Simulation summary

Within ωB97M-V//ωB97X-D3(BJ), gaseous WF6(NMe3) (name: hexafluoro(trimethylamine)tungsten) is found to have a W 5d AO contribution to the excess-electron MO (fragmented anion) of 65 %, a F 2p AO contribution to the excess-electron MO (fragmented anion) of 28 %, an excess-electron orbital weight outside the occupied shells of the isolated atoms (dissociated anion) of 7 % and an rms radius of the added electron's orbital after fragmentation of the anion of 1.3 Å.